Computed values

1. TbPtP (F-43m): BEEF-vdW formation energy from the elements -0.95 eV atom⁻¹
2. In<sub>2</sub>Al<sub>3</sub>AsP<sub>4</sub> (R3m), -0.8% biaxial strain parallel to (0001): r²SCAN effective mass of electrons 0.35 mₑ
3. Pt4B (R-3m): PET-OMAD-S (machine-learned potential) mean atomic volume 13.9 Å³/atom
4. Co3Pt4Cu (P4/mmm): PBEsol (remark: without LO-TO splitting) highest Γ-point phonon frequency 267 cm^-1
5. CdNi<sub>5</sub> (P-62m): MACE-MPA-0 (machine-learned potential) mean atomic volume 12.5 Å³/atom
6. YCoAlGa (Cmc2<sub>1</sub>): PBEsol mean atomic volume 16.9 Å³/atom
7. NbAlF3 (Pm-3m): r²SCAN mean atomic volume 15.5 Å³/atom
8. MnCoLi<sub>2</sub> (P4/mmm): r²SCAN (remark: doubtful) element-resolved orbital moment for the most magnetic element 0.006 Bohr magnetons
9. MgRuIn (Amm2): r²SCAN mean atomic volume 17.0 Å³/atom
10. SnGe<sub>5</sub>SeTe<sub>5</sub> (Cm), -1.5% uniaxial deformation along [001]: PBEsol mean atomic volume 26.1 Å³/atom
11. Ta<sub>5</sub>NbC<sub>3</sub> (P31m): PBEsol formation energy from the elements -0.65 eV atom⁻¹
12. SrPtP<sub>6</sub> (C2/m): r²SCAN unit cell dimension a 8.329 angstrom, b-axis length 8.031 angstrom, c-axis lattice parameter 6.212 angstrom, crystallographic density D<sub>x</sub> 4.468 g/cm3, mean nearest-neighbour (NN) spacing 2.358 angstrom, conventional-cell β 123.1 degrees
13. VNb3Mo3Al (R3): r²SCAN mean atomic volume 16.2 Å³/atom
14. V3Fe4 (I4/mmm): PBEsol (remark: doubtful) electronic DOS in a window of about ±0.2 eV centered on the Fermi energy 0.617 states/eV per atom, degree of spin polarisation around E<sub>F</sub> 2.90 %, largest atomic spin magnetic moment 1.946 Bohr magnetons
15. CsAgAu<sub>2</sub>Se<sub>2</sub> (C2/m): PBEsol mean atomic volume 30.6 Å³/atom
16. CaAl2 (R-3m): MACE-MPA-0 (machine-learned potential) (remark: doubtful: it relaxed to a cell whose proportions differ from the given one's by over 8%) elastic stiffness coefficient c<sub>11</sub> 29.68 GPa, elastic stiffness coefficient c<sub>12</sub> 25.84 GPa, elastic stiffness coefficient c<sub>13</sub> 33.97 GPa, elastic stiffness coefficient c<sub>33</sub> 82.26 GPa, elastic stiffness coefficient c<sub>44</sub> 36.99 GPa